- cubic SrTiO3 (Pm-3m) with F on 4.17% of the O sites (2.1×10²¹ cm⁻³), periodic array of neutral dopants, at the undoped r2SCAN lattice, no spin-orbit coupling: TASK on r2SCAN geometries (remark: not checked against measurements; forms that distort the whole host were lower) shift on doping of the fourth-lowest level into which the valence band edge splits 0.005 eV, spectral weight of the fourth-lowest level into which the valence band edge splits 33 %
- Tl-substituted Si3Ge (P-4m2, 1.04% of Si atoms replaced, dopant density 3.8×10²⁰ cm⁻³), long-range-ordered alloy, q = 0 dopant with periodic images, nearest neighbors 2 Si and 2 Ge, r2SCAN lattice of the undoped host, site point group mm2, no SOC: DFT-r2SCAN (remark: not checked against measurements; another form is close in energy, and other methods may prefer it) shift on doping of the fourth-lowest level into which the valence band edge splits 0.202 eV, spectral weight of the fourth-lowest level into which the valence band edge splits 35 %